{"compound": "zinc-blende Si0.5Ge0.5", "system": "B–O defect pair (B_Si–O_i), an ordered alloy, charge -1, C1 but nearly Cs symmetry, local vibrational mode: the highest of 6, mainly a stretch of Si-O", "method": "PBEsol at r2SCAN's lattice", "remark": "the structure may be metastable in r2SCAN", "harmonic frequency calculated in the 64-atom host supercell with one k-point [1/cm]": 974}
{"compound": "scission of the Si-N bond of Si(NH2)2(OH)-N(SiH3)2 (a Si3N4 model cluster) by H2F3⁻ in aqueous solution", "system": "associative attack at 1 molar etchant, with 3 more water molecules included explicitly", "method": "r2SCAN-D4/SMD//B3LYP-D4", "remark": "this method missed its lab check", "Gibbs energy change ΔG for forming the prereaction complex from the separated reactants at 25 °C [kJ mol⁻¹]": -11.6, "Gibbs free energy difference ΔG at 25 °C of transition state 1 (Si-F formation accompanied by H transfer) with respect to the sum of the isolated reactants [kJ mol⁻¹]": 22.8, "relative Gibbs energy of intermediate 1 (adduct, 25 °C, separated reactants = 0) [kJ mol⁻¹]": -33.6, "ΔG(separated reactants → TS2) at 25 °C with 2 H transfers in TS2 [kJ mol⁻¹]": -22.0, "Gibbs free energy of the second intermediate (adduct) relative to the separated reactants at 25 °C [kJ mol⁻¹]": -45.5, "Gibbs free energy of the third intermediate (adduct) relative to the separated reactants at 25 °C [kJ mol⁻¹]": -91.7}
{"compound": "diamond-cubic germanium", "system": "Al–Al defect pair (Al_Ge–Al_Ge), total spin moment of 1 μB in the -1 charge state and 0 μB in the -2 charge state", "method": "hybrid DFT (HSE06)", "remark": "the pair isn't bound at some charges", "configuration-coordinate difference ΔQ between the q = -1 and q = -2 equilibrium geometries [amu^½ Å]": 1.89, "maximum atomic displacement between charge states -1 and -2 [Å]": 0.08}
{"compound": "amorphous Si2N2O with 1.7 NH2, 3.4 OH and 3.4 NH per nm²", "system": "etch step (*N)(*O)2Si(NH2) + HF(g) → (*N)(*O)SiF(NH2) + *OH (HF breaking the Si-O back bond), at the Si that starts bonded to O at 1.63, O at 1.64, N at 1.71 and N at 1.72 Å, whose 1.63 Å bond breaks, 1.18 nm² cell", "method": "r2SCAN+rVV10", "remark": "its edge-sharing tetrahedra may be unusually reactive; one patch of a glass that a learned potential made; one site of one small amorphous model; the surface is metastable, as it has a lower form", "Δμ_⊥ per cell (initial surface → adsorbed products, outward positive) [e Å]": -0.12}